BaTeO3 [P21/m] by r2SCAN+rVV10 -> density 5.67 g/cm³, energy above competing phases -23 meV/atom, cohesive energy 4.81 eV/atom